DFT results

InGaZnO4 (amorphous, low density, 5.24 g/cm³), O atom (neighbours Zn at 1.86 Å (which has 3 O), Zn at 1.92 Å (4 O), In at 2.11 Å (5 O); 3.58 Å from the defect) at an O vacancy (charge +1; the missing O was bonded to 2 Ga and 1 Zn; nearest metals Ga at 1.8 Å, Ga at 1.8 Å, Zn at 2.1 Å, Zn at 2.9 Å and Zn at 3.6 Å) | LAK on r²SCAN geometries (remark: not checked against measurements; a learned potential made the glass; the structure isn't a minimum in HSE06; this form is never the stable one in HSE06) | one-third of the trace of the ¹⁷O hyperfine tensor: -36.7 MHz | ¹⁷O hyperfine principal value (smallest in magnitude): -25.3 MHz | intermediate-magnitude ¹⁷O A-tensor principal component: -25.5 MHz | largest-magnitude principal value of the ¹⁷O hyperfine tensor: -59.2 MHz